Calculated properties

InGaZnO4 (amorphous, low density, 5.53 g/cm³), In atom (neighbours O at 2.12, 2.15 and 2.17 Å; H at 1.78 Å; nearest metal Ga at 3.34 Å; 1.78 Å from the defect) at an O vacancy holding one H (charge 0; as H on metal; the missing O was bonded to 4 In; nearest metals In at 2.1 Å, In at 2.2 Å, In at 2.6 Å, In at 2.7 Å and Ga at 3.6 Å) by LAK on r2SCAN geometries (remark: a learned potential made the glass; this form is never the stable one in HSE06) → s-projected atomic spin population (PAW sphere) 0.022 electrons, p contribution to the atom's net spin in its projector augmented-wave (PAW) sphere 0.065 electrons, d-projected spin population within the atomic PAW sphere 0.008 electrons